First-principles data

formula & space group & case & functional & remark & result \\
\hline
Sn2ZnCdO6 & #146 & (0001) biaxial strain, ε = -0.8% & DFT-PBE & - & electron effective mass 0.17 m_e \\
AlGa3O6 & #146 & (0001) biaxial strain, ε = +0.8% & r2SCAN+D4 & - & hole mass (harmonic mean over directions) 1.604 m_e; energy relative to the unstrained cell 2.068 meV/atom; mean in-plane stress, positive in tension 4.287 GPa \\
HgMgSe10 & #12 & - & PBE+D3(BJ) & - & volume 24.8 Å³/atom \\
AlGaY3N5 & #8 & - & MACE-MPA-0 (machine-learned potential) & - & volume 12.9 Å³/atom \\
Ge4SSe2Te & #6 & - & rev-vdW-DF2 & doubtful & electron effective mass 0.25 m_e \\
NbS2 & - & two-dimensional structure, under an in-plane biaxial strain of +3% & PET-OMat-S (machine-learned potential) & - & energy relative to the unstrained cell 22.95 meV/atom; mean in-plane stress, positive in tension 3.483 N/m \\
Y2ScAlN4 & R-3m & - & DFT (LDA) & without LO-TO splitting & highest zone-center phonon 651 cm-1 \\
GeSi7 & #115 & - & SevenNet-0 (machine-learned potential) & - & bulk modulus 88 GPa \\